## ZnTaN2 in I41/amd
DFT (PBEsol) results
volume: 10 Å³ per atom

## ordered LiSn$_{0.5}$Ge$_{0.5}$Se$_{1.5}$S$_{0.5}$ in Cm, No. 8
SevenNet-0 (machine-learned potential) results
volume: 25 Å³ per atom

## BaSrZnMoO$_6$ in F$\bar{4}$3m, No. 216
DFT (PBEsol) results
volume: 13 Å³ per atom

## Hf4Ta3WSi4 in I-42m
r2SCAN meta-GGA results
volume: 17 Å³ per atom

## TiAgCu in I4mm, No. 107
DFT (PBEsol) results
volume: 15 Å³ per atom

## CaAg$_2$La in Immm, No. 71
DFT (PBEsol) results
volume: 25 Å³ per atom

## ordered Cs$_{0.5}$Rb$_{0.5}$AlS$_2$ in C2, No. 5, -3% uniaxial strain along [010]
MACE-MPA-0 (machine-learned potential) results
volume: 31 Å³ per atom

## ZnTeO4 in P2/c, +2.4% biaxial strain in the (010) plane
r2SCAN meta-GGA results
volume: 11 Å³ per atom

## HfAu$_4$Al$_3$ in P4/mmm, No. 123
r2SCAN meta-GGA results
volume: 17 Å³ per atom

## ordered W$_{0.5}$Mo$_{0.5}$O$_3$ in R3m, No. 160
N12 results
volume: 14 Å³ per atom

## ordered Sc$_{0.75}$Al$_{0.25}$N in Pm$\bar{3}$m, No. 221, at 5 GPa
MACE-MPA-0 (machine-learned potential) results
volume: 11 Å³ per atom

## CaZrZnGa in F-43m
DFT-LDA results
volume: 19 Å³ per atom

## Ti$_3$Ir$_2$Pt in P4/mmm, No. 123, +2.4% biaxial strain in the (001) plane
DFT (PBEsol) results
volume: 15 Å³ per atom

## ordered Cs$_{0.5}$Rb$_{0.5}$NaZrO$_3$ in Amm2, No. 38
DFT (PBEsol) results
volume: 17 Å³ per atom

## FeRh2In in P4/mmm, -3% uniaxial strain along [100]
r2SCAN+rVV10 results
volume: 15 Å³ per atom

## Pb2AlTaO6 in Fm-3m, at 4.5 GPa
HSE06 hybrid DFT results
volume: 12 Å³ per atom